Computed values

Cu₂ZnSiTe₂Se₂ (Fmm2), hole carriers by HSE06 with spin–orbit coupling -> peak τ-scaled power factor σS²/τ at 300 K 14 ×10¹⁰ W/(m K² s), peak τ-scaled power factor σS²/τ at 600 K 37 ×10¹⁰ W/(m K² s), peak τ-scaled power factor σS²/τ at 900 K 60 ×10¹⁰ W/(m K² s)